Calculated properties

compound; symmetry; system; method; result
MgY3Ir2RhZn2; Amm2; -; PET-MAD-S 1.6 (machine-learned potential); bulk modulus K 100 GPa
Eu2Ca4Sn5Pb3; C2; -; MACE-MPA-0 (machine-learned potential); "max. Γ phonon freq. (computed cell) 162.0 cm-1; ΔE_mix vs. Immm EuCa₂Sn₄ and Immm EuCa₂Pb₄ 5.227 meV/atom"
SrRh2As2; I4/mmm; Sn substituting for As, 1 in 10; WC; density of states within about 0.4 eV of the Fermi energy 0.669 states/eV per atom
YSc5SiSe3S2; Cm; -; PET-MAD-S 1.6 (machine-learned potential); mean atomic volume 20.2 Å3/atom